r²SCAN predicts that MgCu8Ga3 (P3m1) has a 3d-projected local density of states at the Fermi level per eV per copper atom of 0.089, a 4s-projected local density of states at the Fermi level per eV per gallium atom of 0.085 and a 4p-projected local density of states at the Fermi level per eV per gallium atom of 0.39. r²SCAN gives HfZnGa (P63/mmc) a 5d-projected local density of states at the Fermi level per eV per hafnium atom of 0.70, a 3d-projected local density of states at the Fermi level per eV per zinc atom of 0.016, a 4s-projected local density of states at the Fermi level per eV per gallium atom of 0.010 and a 4p-projected local density of states at the Fermi level per eV per gallium atom of 0.12. r²SCAN gives hexagonal RhVAs (P-62m, hexagonal) a 3d-projected local density of states at the Fermi level per eV per vanadium atom of 0.28, a 4d-projected local density of states at the Fermi level per eV per rhodium atom of 0.13, a 4s-projected local density of states at the Fermi level per eV per arsenic atom of 0.007 and a 4p-projected local density of states at the Fermi level per eV per arsenic atom of 0.029. r²SCAN gives LaPdO3 (R-3c) a 5d-projected local density of states at the Fermi level per eV per lanthanum atom of 0.043, a 4f-projected local density of states at the Fermi level per eV per lanthanum atom of 0.008, a 4d-projected local density of states at the Fermi level per eV per palladium atom of 0.81 and a 2p-projected local density of states at the Fermi level per eV per oxygen atom of 0.17.